Q: What does PBEsol ΔSCF on r2SCAN+rVV10 geometries give for an F atom (bonded to C; one of 2 alike) of intact adsorbed CHF3 on amorphous HfO₂ with 6.7 F atoms/nm² (at a coverage of 0.84/nm²) (remark: its lab check passed, but had no case like this; one small patch, and a learned potential made the glass; the surface is metastable, as it has a lower form)?
A: The F 1s core ionization energy (relative to the vacuum level of the surface with no adsorbate, calibrated using one experimental peak) is 694.40 eV.